First-principles data

compound & symmetry & system & theory & remark & result \\
\hline
cubic Cs₂PtCl₆ & Fm3̄m & -1.5% uniaxial strain parallel to [001] & SevenNet-l3i5 (machine-learned potential) & - & energy relative to the unstrained cell 0.204 meV/atom; uniaxial stress, positive in tension -0.132 GPa \\
Co2PtNi & C2/m & +2.4% biaxial strain in the (001) plane & DFT-PBEsol & - & net magnetic moment 1.1 μB/atom \\
YF3 & Pm-3m & - & DFT-PBEsol & - & shear modulus (Hill average) 30.14 GPa; Young's modulus (Hill average) 80.11 GPa; elastic constant C11 209.7 GPa; elastic constant C12 12.32 GPa; elastic constant C44 9.61 GPa \\
tetragonal WRu₂Al & P4/mmm & - & SevenNet-l3i5 (machine-learned potential) & doubtful: it relaxed to a cell whose proportions differ from the given one's by over 8% & bulk modulus 192 GPa \\